First-principles data

compound; symmetry; system; functional; remark; result; experiment
ordered Zr0.5Ti0.5Ge; Pmma; -; PET-OMat-S (machine-learned potential); -; mean atomic volume 17.9 Å³ per atom; -
WS2; P6_3/mmc; +3.6% biaxial strain in the (0001) plane; PBE+D3(BJ); -; perpendicular strain ε_⊥ along the (0001) normal -1.110 %; -
TiMo3N4; P-6m2; +1.6% uniaxial strain along [11-20]; MACE-MPA-0 (machine-learned potential); -; "strain energy E_s 3.582 meV/atom; applied uniaxial stress (σ > 0 for tension) 7.189 GPa"; -
ReMoO6; P6/mmm; +3% biaxial strain in the (10-10) plane; PBE; doubtful; mean density of states in a window of roughly ±0.4 eV centred on E_F 0.239 states/eV per atom; -
h-BN; P6_3/mmc; +2% uniaxial strain along [11-20]; rev-vdW-DF2; -; "c 6.591 Å; mass density 2.254 g/cm^3; mean nearest-neighbour (NN) spacing 1.450 Å; min. N–1NN distance 1.450 Å; longest N–neighbour distance in the first coordination sphere 1.467 Å; mean lateral strain ε_lat -0.175 %"; "unstrained BN (hexagonal (layered), P63/mmc): a = 2.504, c = 6.661 Å; unstrained BN (hexagonal h-BN, P63/mmc): density 2.286 g/cm³ (X-ray)"
TiV2NbO8; C2/m; -; PBE; -; net magnetic moment μ 0.25 Bohr magnetons per atom; -
rock-salt HgTe; Fm-3m; -; PBEsol; doubtful; energy difference ΔE with respect to the wurtzite phase 50.36 meV/atom; -
MoC; F-43m; on the lattice of TaC; LDA+SOC; -; mean density of states in a window of roughly ±0.2 eV centred on E_F 0.687 states/eV per atom; -